GGA-PBEsol predicts that tetragonal GeSi5 in I-4m2, tetragonal (under 4 GPa) has a volume of 19.6 Å³ per atom.

DFT-LDA gives Sn5SSe4 in R-3m (+1% biaxial strain in the (0001) plane) a volume of 25.4 Å³ per atom.

GGA-PBEsol predicts that monoclinic YGaAl4N6 in Cm, monoclinic ((100) plane strained biaxially by +4.5%) has a mean electron mass of 0.28 electron masses.

PET-OMat-S (machine-learned potential) gives TiGeSi in F222 (-1% uniaxial strain along [001]) an energy relative to the unstrained cell of 1.512 meV/atom and a uniaxial stress, positive in tension of -3.153 GPa.

PBE+D3(BJ) gives Mo3WSe8 in Imm2 (+2.4% biaxial strain in the (010) plane) a longest distance from Se to its first shell of neighbours of 2.551 Å and a strain normal to the (010) plane of -0.928 %.

MACE-MPA-0 (machine-learned potential) gives ScLuO3 in R-3c an elastic constant C44 of 59.18 GPa, a Poisson's ratio (Hill average) of 0.315, a longitudinal speed of sound in a polycrystal of 5.678 km/s, a transverse speed of sound in a polycrystal of 2.953 km/s and an elastic Debye temperature of 413.1 K.

r²SCAN+rVV10 predicts that trigonal GeBi4Te7 in P-3m1, trigonal (under 4 GPa) (remark: without LO-TO splitting) has a top optical phonon of 165 cm⁻¹.

GGA-PBEsol predicts that PbSi7C4Ge4 in P3m1 (at 2.5 GPa) has a lattice constant a of 3.230 Å, a lattice constant c of 26.68 Å, a density of 5.116 g/cm³, a mean distance to the nearest neighbour of 2.084 Å, a shortest distance from Pb to its first shell of neighbours of 2.966 Å and a longest distance from Pb to its first shell of neighbours of 3.230 Å.

DFT-LDA predicts that Cs2SnI6 in Fm-3m has a bulk modulus of 17 GPa.

HSE gives trigonal ScInAl2O6 in P-3m1, trigonal a calculated band gap of 4.63 eV.

GGA-PBE gives dolomite-type MgCdC2O6 (remark: without LO-TO splitting) a top optical phonon of 1387 cm⁻¹.

GGA-PBE gives monoclinic hafnium zirconate in C2/m, monoclinic an energy of formation of -3.46 eV per atom.